K2Ba2MgHf2O5F6 (P4/nmm) by r²SCAN+rVV10 -> density-of-states mass of the electrons 1.12 mₑ, density-of-states mass of the holes 2.58 mₑ, electrons' least distance to the next band, among the states near their edge 0.00 eV, electron mass in the lightest direction 0.40 mₑ, distance from the electrons' edge to the other spin's 0.00 eV, electrons' distance to the next band at their edge 0.00 eV